| Crystal | Symmetry | System | Theory | Result | experimental value |
|---|---|---|---|---|---|
| TiAl3-type VPt3 | - | -1% [001] uniaxial strain | TM | density of states N(E) averaged over approximately EF ± 0.2 eV 0.908 states/eV per atom; average Fermi velocity 3.198 10⁵ m/s; spin polarization ratio near the Fermi energy 35.48 %; highest spin magnetic moment among all atomic sites 0.781 μB | unstrained VPt3 (phase not stated): ordered moment 1 μB (for V, 1.7 K, atomically ordered) |
| HgSnAs | C2 | - | SCAN | density of states N(E) averaged over approximately EF ± 0.2 eV 0.369 states/eV per atom | - |
| Fe7Al | I4/mmm | - | PBEsol | density of states N(E) averaged over approximately EF ± 0.2 eV 1.093 states/eV per atom; spin polarization ratio near the Fermi energy 12.51 %; highest spin magnetic moment among all atomic sites 2.226 μB; magnetocrystalline anisotropy per atom (positive favours an easy axis over an easy plane) -0.021 meV atom⁻¹; Ku -0.304 MJ/m³; M_orb for the most magnetic atomic species 0.049 μB | - |
| NaNi2In2 | C2/m | - | HSE06 | density of states N(E) averaged over approximately EF ± 0.2 eV 0.398 states/eV per atom; Voigt–Reuss–Hill shear modulus 20.38 GPa; VRH Young's modulus 54.51 GPa; ν (Hill average) 0.338; polycrystalline longitudinal sound velocity 3.672 km s⁻¹; speed of sound (shear waves, polycrystal) 1.818 km s⁻¹ | - |